First-principles data

## Al(CH3)2I adsorbed on the Mo(321) surface
rev-vdW-DF2 results
remark: this method missed its lab check; some starts fell apart, so it may be short-lived
adsorption energy (negative if bound): -3.13 eV
formation energy (against Al(s), CH4(g), HI(g) and H2(g)): -2.86 eV

## gas-phase reaction ZnCl(OMe) → ZnCl + OMe
a collision-limit estimate on ωB97M(2)//PBE0-D3(BJ) results
remark: not checked against measurements
log10 of an upper bound on the high-pressure rate constant in s⁻¹ (200 °C): -20.1
log10 of an upper bound on the high-pressure rate constant in s⁻¹ (300 °C): -13.5
log10 of an upper bound on the high-pressure rate constant in s⁻¹ (400 °C): -8.9

## acid-assisted hydrolytic rupture of the Si–Br bond in SiH2(SiH3)–Br (a cluster mimicking halogen-etched silicon) by the H3O⁺ ion in aqueous media, 3 added explicit waters, c(etchant) = 1 mol/L, along the associative path
ωB97M-V/C-PCM//B3LYP-D4 results
remark: this method missed its lab check; the change with temperature is unreliable; rough, as its top isn't a saddle; probably too high, as the hydronium must stay beside the bond
log10 of the Eyring rate per bond in s⁻¹ (80 °C, 1 mol/L of etchant): 1.2
log10 of the Eyring rate per bond in s⁻¹ (160 °C, 1 mol/L of etchant): 1.6

## OH-terminated α-cristobalite SiO2(101) with 4.9 single Si-OH groups per nm², band of the Si-O stretch of OH bonded to Si (mixed with the bend of OH bonded to Si; motion of the slab's own bonds; 3 modes per cell) at the reacting site before the step O-H* + Mo(NtBu)2(NMe2)2 → O-Mo(NtBu)2(NMe2)* + HNMe2, 1.6 nm² per periodic cell
r²SCAN+rVV10 results
remark: such values missed their lab check in r2SCAN+rVV10
harmonic wavenumber of the band's lowest mode: 890 cm-1
harmonic wavenumber of the band's highest mode: 922 cm-1
harmonic wavenumber (as seen by a field normal to the surface): 921 cm-1
harmonic wavenumber (as seen by a field parallel to the surface): 905 cm-1

## H-atom loss on electron ionization of gaseous SiH2ClI (products: SiHClI⁺ + H + 2 e⁻)
ωB97M-V//ωB97X-D3(BJ) results
remark: not checked against measurements
thermochemical threshold energy at 0 K: 11.29 eV

## bare W(110), reaction HfCl4 → HfCl3* + Cl* at a full inhibitor layer of methanethiol (bound by MeSH → CH3S* + ½ H2; 8.1 per nm²), 1.48 nm² cell
rev-vdW-DF2//r²SCAN+rVV10 results
remark: not checked against measurements; other bonds change too; the inhibitors move aside, over an unknown barrier
transition-state energy (relative to the separated reactants): -0.66 eV
shift of the transition-state energy by the inhibitor (inhibited less uninhibited surface, each at its best site): 1.96 eV

## the aqueous cleavage of the Si-N bond of Si(OH)3-N(SiH3)2 (a cluster model of silicon nitride) by NH3, 3 further explicit waters, etchant at 1 mol/L, associative path
ωB97M-V/C-PCM//B3LYP-D4 results
remark: this method missed its lab check; ωB97M-V's Si-N barriers are far below those from measured etch rates
Gibbs energy barrier at 25 °C (largest rise from the reactants or any minimum reached first): 113.8 kJ/mol
log10 of the Eyring rate per bond in s⁻¹ (25 °C, 1 mol/L of etchant): -7.1

## C (carbon) [Fd-3m], Fe in an interstitial position (Fe_i), defect charge +1, spin moment 1 μ_B, 1×10²⁰ defects per cm³, phonon-electron scattering not included
r²SCAN + T-matrix and Boltzmann transport results
remark: this method missed its lab check on dopants that give free carriers; leaves out scattering by the defect's spin or reorientation
reduction of the lattice thermal conductivity at 300 K: 83 %
added thermal resistivity at 300 K: 2.0 m K/kW

## Cu [Fm-3m], solute Ag on the (111) surface, unreconstructed, with the B step (close-packed, with a triangular microfacet), on the vicinal (332) surface with terraces 11.7 Å wide, one Ag per 7.6 Å of step, with Ag attached to the step as an adatom
DFT-PBEsol results
remark: converged only to about 0.04 eV
change in the work function from the clean surface's: -0.15 eV

## polar Pca2₁ phase of Hf0.5Zr0.5O2 with 3.12 cat.% Sc and 3.12 cat.% Ta, cell and ions relaxed to zero stress, single Hf15Zr15ScTaO64 SQS cell, single-domain state, 1 along the long axis, 3 along P measured from the fluorite phase
r²SCAN+rVV10 results
remark: not checked against measurements
elastic constant C44: 93 GPa
elastic constant C55: 94 GPa
elastic constant C66: 134 GPa

## Ru(0001) surface with a 1/4 ML p(2×2) oxygen adlayer in hcp hollow sites, reacted SiHMe3 (split into C3H9Si (on O) and H (on Ru)), adsorbed at a surface density of 0.99 × 10¹⁴ per cm²
r²SCAN on r²SCAN+rVV10 geometries results
remark: other products may be lower
work function with the adsorbate: 4.29 eV

## InGaZnO4 in the amorphous phase, In atom (neighbours O at 2.04, 2.07, 2.11, 2.15 and 2.20 Å; nearest metal Ga at 3.19 Å; 4.93 Å from the defect) at an O vacancy holding one H (charge 0; as H on metal; the missing O was bonded to 2 Ga and 1 Zn; nearest metals Zn at 1.8 Å, Ga at 1.9 Å, Ga at 1.9 Å, Zn at 3.2 Å and In at 3.3 Å)
HSE06 on r²SCAN geometries results
remark: a learned potential made the glass; it may ionize in a larger cell; this form is never the stable one in HSE06
net s spin on the atom (in its PAW sphere): 0.003 electrons
net p spin on the atom (in its PAW sphere): 0.002 electrons
net d spin on the atom (in its PAW sphere): 0.001 electrons

## free-standing h-BN monolayer with an Sc adatom
r²SCAN+rVV10 results
remark: the electrons may not be bound; such values missed their lab check
transition level above valence band (0/-1): 4.91 eV
transition level relative to the vacuum level (0/-1): -1.13 eV

## reaction AsH2(OH)(g) + e⁻ → AsH2⁻(g) + OH(g)
ωB97M-V//ωB97X-D3(BJ) results
remark: not checked against measurements
thermochemical threshold energy at 0 K: 2.05 eV

## 2-atom gold cluster adsorbed on θ-TaN(0001) whose next N sites are all filled by NH, most stable of the structures adsorbed flat
DFT-PBEsol results
remark: an idealized termination
shortest Au-Au distance within the cluster: 2.55 Å
shortest distance to a surface H atom: 2.14 Å
net Bader charge on the cluster: -0.40 e
net Hirshfeld spin moment on the cluster: 0.0 μB
adhesion energy against the free cluster frozen in this shape (positive if bound): 0.87 eV

## ZrCp(NMe2)3 adsorbed on fluorinated monoclinic HfO2(-111), with 18.3 F per nm², adsorbed without dissociation, 0.76/nm²
ωB97M-V//r²SCAN+rVV10 results
remark: not checked against measurements; partly dissociated, with a bond stretched by over 18%; the surface is metastable, as it has a lower form; a bond of the surface opens
adsorption energy (negative if bound): -2.10 eV